DFT results

Within rev-vdW-DF2//r²SCAN+rVV10, Mo(CO)6 adsorbate on a bare m-WO3(001) slab (molecular adsorption, coverage 0.92 nm⁻²) (remark: not checked against measurements) is found to have an E_slab+ads − E_slab − E_ads,free of -0.63 eV.
Si_3≡Si• + H near the Si2N2O/Si(001) interface (1.0 angstroms inside the silicon from interface 2) was studied in r²SCAN (remark: one site in one model; a lower structure may be missing; the same calculation in HSE06 missed its lab check), where its binding energy of H relative to a free H atom (positive if bound), charge state 0 before and after binding equals 3.31 eV, its binding energy relative to an isolated H atom with the Fermi level at the Si valence band maximum (positive = bound) equals 3.31 eV, its BE relative to gas-phase atomic H (EF = (EC + EV)/2 of Si, positive = favorable binding) equals 3.31 eV and its binding energy Eb with respect to a free H atom (EF at the Si CBM, Eb > 0 if bound) equals 3.22 eV.
Within r²SCAN, Sb on Si sites at the (211) twin boundary in C11b MoSi2 (solute replacing Si at 2.0 Å from the GB plane, coverage of 1 atom per 0.85 nm²) (remark: not checked against measurements) is found to have a ΔE_seg from a substitutional site in bulk MoSi2 (negative = attractive) of 0.10 eV.
Within r²SCAN with semicore states, an O atom (bonded to 2 Ga and 1 Zn at 1.83 to 2.06 Å) in a-InGaZnO4 at a low density of 5.53 g/cm³ (melt-quench model no. 8, without defects) (remark: such values missed their lab check; a learned potential made the glass) is found to have a C_Q(¹⁷O) of 4.90 MHz.
the reaction Ir(EtCp)(cod)* → Ir(cod)* + (EtCp)* on Si-terminated IrSi(011) (axes b < a < c) (cod: 1,5-cyclooctadiene) was studied in optB88-vdW//rev-vdW-DF2 (remark: this method puts whole depositions too far uphill), where its reaction energy E_rxn, non-interacting separate adsorbates equals -1.94 eV.
A substitutional O impurity at the P site (O_{P}) in gallium monophosphide (charge -1, atom: P with 4 Ga at 2.35 to 2.76 Å, 3.3 Å from the defect) was studied in r²SCAN ΔSCF (remark: such values missed their lab check, which had only other elements), where its ΔBE(P 2p) vs. defect-free bulk equals -0.63 eV, its initial-state component of the phosphorus 2p XPS chemical shift, referenced to the defect-free host equals -0.55 eV and its ΔEB(P 2p) due to final-state effects (vs. the pristine host) equals -0.08 eV.
Within ωB97M-V/C-PCM//B3LYP-D4, the reaction of H2O2 with GeH2(OH)(SiH3) in water to give H2O and GeH2(OH)(OSiH3) (1 mol dm⁻³ in pure water, undissociated forms, no explicit solvent) (remark: checked against only a few measurements) is found to have a ΔG of reaction (25 °C) of -449.1 kJ mol⁻¹.
the aqueous conversion of [Cu(NO3)2(H2O)4] (octahedral, doublet, ligand bound by 2 O) to [Cu(NO3)2(H2O)3] (square pyramidal, doublet, ligand bound by 2 O) (balanced by liquid water; ligand, in any protonation state: nitrate) was studied in PBE0-D3(BJ)/SMD//B3LYP-D4 with no outer waters (remark: not checked against measurements), where its ΔG° at 25 °C equals -8.0 kJ mol⁻¹.
Within ωB97M-V//ωB97X-D3(BJ), the reaction RhHCl2⁺(g, rearranged) → RhCl2⁺(g) + H(g) (remark: not checked against measurements; a ground state's spin is unsure) is found to have a ΔE_diss(0 K) of 3.81 eV.
The reaction SiCl2(g) + Cl* → SiCl3* (insertion in a surface bond) at a surface Ge atom on Cl-covered Ge(110) (1.36 nm² cell) was studied in r²SCAN+rVV10 (remark: includes the strain of a crowded layer), where its Si–Ge distance for the bond formed in the reaction, in the product equals 2.54 Å and its Si–Cl distance for the bond formed in the reaction, in the product equals 2.03 Å.
Within HSE, N on Si's site with added H near the interface of pseudomorphic Si0.75Ge0.25 on Si(001) (3.7 angstroms inside the silicon from interface 1) (remark: one site in one model; not checked against measurements) is found to have a ΔE_rxn for passivation at EF = (EC + EV)/2 of Si0.75Ge0.25 (molecular H2 reservoir, negative = exothermic) of -0.67 eV.
An N atom (bonded to 2 C and Zr, and to Si of the surface; one of 3 alike) of intact adsorbed Zr(NEtMe)4 on pristine CoSi2(111) terminated by a complete Si–Co–Si triple layer (adsorption density 0.91 nm⁻²) was studied in r²SCAN on r²SCAN+rVV10 geometries, where its N Bader charge (ground state) equals -1.48 e, its final-state partial charge on N from Bader analysis, including the charge of the core hole equals -1.32 e and its ΔN_Bader of the adsorbate (core-hole state minus ground state, overestimates charge transfer) equals 0.55.
N on O's site in amorphous In-Zn oxide (In:Zn = 5:1) (mean over sites) was studied in HSE (remark: a learned potential made the glass; not checked against measurements, and a related check on crystals missed; a single hole may be bound too weakly), where its (+/0) defect level below the bottom of the conduction band equals 0.09 eV, its (0/-) defect level below the bottom of the conduction band equals 0.18 eV, its (+/0) defect level above the top of the valence band equals 1.80 eV and its (0/-) defect level above the top of the valence band equals 1.70 eV.
the appearance of H⁺ from gaseous NH2OH under electron impact (co-products: H2NO + 2 e⁻) (parent molecule: hydroxylamine) was studied in B2GP-PLYP-D3(BJ)//ωB97X-D3(BJ) (remark: this method's mean absolute error is over its lab check's limit), where its thermodynamic threshold energy at 0 K equals 16.67 eV.
An In atom (neighbours O at 2.13, 2.17, 2.17, 2.21, 2.21 and 2.24 Å; nearest metal Zn at 3.13 Å; 4.57 Å from the defect) at interstitial H (charge 0; as H on metal; nearest metals Zn at 1.7 Å, In at 2.3 Å, Zn at 2.4 Å, Zn at 2.6 Å and In at 3.2 Å) in In-Zn-O in the amorphous phase (In:Zn at. ratio 2:1) was studied in HSE06 on r²SCAN geometries (remark: a learned potential made the glass; the structure isn't a minimum in HSE06; this form is never the stable one in HSE06), where its atomic s spin population ρs in the PAW sphere equals -0.001 electrons, its p contribution to the atom's net spin in its projector augmented-wave (PAW) sphere equals 0.002 electrons and its d-projected spin population within the atomic PAW sphere equals 0.003 electrons.
The etch step (*Si)SiF3 → *SiF + SiF2(g) (SiF2 leaving) on Si(111) with one H bonded to every outermost Si atom (1.15 nm² slab cell) was studied in transition-state theory on ωB97M-V//r²SCAN+rVV10 with a CCSD(T) cluster correction (remark: r2SCAN+rVV10 missed its lab check on barriers; the products lie above the transition state), where its lg(k/s⁻¹) for passage over the barrier at 25 °C equals -26.4, its lg(k/s⁻¹) for passage over the barrier at 250 °C equals -9.4 and its lg(k/s⁻¹) for passage over the barrier at 600 °C equals -0.3.
Within HSE, the intralayer interstitial Si_i in unsupported monolayer MoSi2N4 is found to have a thermodynamically stable charge state with the Fermi level at mid-gap of 0.00 e, a most positive stable charge state of 1 e and a minimum stable charge state of 0.00 e.
Within rev-vdW-DF2, BH3 adsorbed on the Rh(211) surface (remark: this method missed its lab check on binding energies) is found to have an adsorption free energy in the harmonic approximation at 200 °C and 10 Pa of -1.58 eV, an adsorption free energy in the harmonic approximation at 300 °C and 10 Pa of -1.34 eV and an adsorption free energy in the harmonic approximation at 400 °C and 10 Pa of -1.09 eV.
Within LDA + Landauer transport, Mn at the Σ9 (114)[1-10] symmetric tilt grain boundary in bcc Mo (substitutional at Mo site, 1.19 solute atoms/nm²) (remark: the same calculation in r2SCAN missed its lab check on pure metals' clean boundaries; what a magnetic solute adds depends strongly on the functional; the functionals differ on the solute's moment; may not be converged; its magnetic state is unsure) is found to have an excess specific resistance relative to the clean boundary of -0.016 fΩ m², a resistance-area product of 0.809 fΩ m², a mean electron reflectivity of 51.0 % and an area-normalized Landauer conductance of 0.6299 ×10¹⁵ S/m².
Within GGA-PBEsol, samarium-doped tetragonal ZrO2 (space group P42/nmc) with Sm on 6.25% of its cation sites and compensating vacancies on 1.56% of its O sites (zero stress, one Zr30Sm2O63 special quasirandom structure (SQS)) (remark: not checked against measurements) is found to have an average high-frequency dielectric constant ε∞ of 5.53.
Within r²SCAN-D4//ωB97X-D3(BJ), the gas-phase dissociation CuH(dmap) → CuH + dmap (dmap: 1-dimethylamino-2-propoxo) (remark: not checked against measurements) is found to have a bond dissociation energy (BDE) at 0 K of 2.78 eV.
Within LDA, anatase TiO2 with 1 Sc for Ti and 1 F for O in 8 formula units (lowest arrangement found, stress-free, space group Cmm2, the ideal anatase cell's axes a ≤ b) (remark: the same calculation in r2SCAN+rVV10 missed its lab check) is found to have an a-axis soft-mode frequency of 260 cm^-1, a soft TO mode frequency for E ∥ b of 172 cm^-1, a soft TO mode frequency for E ∥ c of 351 cm^-1, a fraction of the a-axis ionic permittivity due to the soft mode of 0.41, a soft-mode share of the b-axis lattice permittivity of 0.23 and a ratio of the soft-mode dielectric strength to the ionic permittivity along c of 0.10.
Within r²SCAN+rVV10, the reaction O-H* + SiMe3(NMe2) → O-SiMe3* + HNMe2 (first ligand exchange) on hydroxylated alpha-Al2O3 (0001) surface with 15.3 bridging OH groups per square nanometre (in-plane supercell area 1.37 nm²) (remark: this method missed its lab check on barriers; a higher saddle may lie on the way; a lower path may exist; no saddle was found; the by-product is still bonded) is found to have a transition-state energy relative to the adsorbed state of 2.01 eV.
Within PBEsol + Landauer transport, S on the Si sublattice at the (131) twin in C54 TiSi2 (1.37 solute atoms per nm², axes named a < b < c) (remark: the same calculation in r2SCAN missed its lab check on pure metals' clean boundaries; may not be converged) is found to have an excess specific resistance relative to the clean boundary of 0.2 fΩ m², a resistance-area product of 2.12 fΩ m², a mean electron reflectivity of 56.9 % and an area-normalized Landauer conductance of 0.2684 ×10¹⁵ S/m².
The etch step (*O)3Si(CH3) + HF(g) + H2O(g) → (*O)2SiF(CH3) + *OH + H2O(g) (HF breaking the Si-O back bond, with H2O as the proton's relay) on SiO2 (amorphous, Si-CH3 coverage 4.1 nm⁻²) (at the Si atom initially coordinated to three O at 1.61, 1.64 and 1.66 Å and one C at 1.84 Å, breaking the 1.66 Å bond, 1.45 nm² supercell) was studied in rev-vdW-DF2//r²SCAN+rVV10 (remark: not checked against measurements; a better way to the gas may need less; may include the release of crowding strain; one patch of a glass that a learned potential made; one site of one small amorphous model), where its desorption energy E_des of the volatile product equals 0.66 eV.
gaseous Nb(SH)4⁺ (cation of: tetrakis(sulfanyl)niobium) was studied in ωB97M-V//ωB97X-D3(BJ), where its GS spin multiplicity equals 1.
Within PBEsol on r²SCAN+rVV10 geometries, a short-circuited capacitor of tetragonal P4mm PbTiO3(001) with TiN(001) electrodes (17 cation planes thick, ending in TiO2, rock-salt TiN strained to fit the film, abrupt single-domain model) (remark: not checked against measurements; the electrode is strained by up to 8.1%; sensitive to the k-mesh; carriers spilled into the film in r2SCAN+rVV10, so barriers and fields reflect a pinned band edge, not the interface) is found to have a normal component of the electric field within the film (negative if directed against the polarisation) of -1.3 MV/cm.
regular homopolar Si-Si bond near the Si4O5N2/Si(001) interface (1.0 Å into the Si from interface 1, total charge 0, reaction: Si-Si + HF → Si-F + H-Si) was studied in HSE (remark: one path at one site in one model; not checked against measurements), where its activation energy of the forward reaction equals 1.50 eV, its reverse activation energy equals 1.94 eV and its reaction energy, ΔE equals -0.44 eV.
Within ωB97M-V//PBE0-D3(BJ), the gas-phase reaction WBr6 + NH3 → WBr5(NH2) + HBr (remark: not checked against measurements) is found to have an enthalpy of reaction at 298 K of -9.1 kJ mol⁻¹, a ΔrG (298 K, 1 bar) of -14 kJ mol⁻¹, a ΔrG (500 K, 1 bar) of -18 kJ mol⁻¹ and a ΔrG (700 K, 1 bar) of -23 kJ mol⁻¹.
interstitial Cl in amorphous In-Ga oxide (In:Ga = 3:1) (at a site where it rests at charge -1 as a chloride ion, with Cl bonded to In at 2.59 Å, In at 2.61 Å, In at 2.69 Å, In at 2.95 Å, Fermi level at the conduction band minimum, against ½Cl2) was studied in HSE (remark: a learned potential made the glass; not checked against measurements; one site in one model; includes a lasting rearrangement of the glass), where its defect formation energy E^f[X^q] for q = -1 equals -0.38 eV.
Within PBEsol (partly with r²SCAN force constants) + T-matrix and Boltzmann transport, a substitutional Cl impurity at the O site (Cl_{O}) in monoclinic gallium sesquioxide (threefold-coordinated O site with two octahedral Ga neighbors, charge state +1, free-carrier scattering neglected, defect concentration 1×10²⁰ cm⁻³, directionally averaged) (remark: the same calculation in r2SCAN missed its lab check on dopants that give free carriers; the defect's scattering is probably a little low; probably a little high, from the phonon mesh) is found to have a relative reduction in κph (300 K) of 11 % and a thermal resistivity increment ΔW (300 K) of 6.9 m K/kW.
Within HSE06 on r²SCAN+rVV10 geometries, the anatase modification of GeO2 (I41/amd symmetry, under stress-free conditions) (remark: not checked against measurements) is found to have a calculated bandgap of 4.53 eV.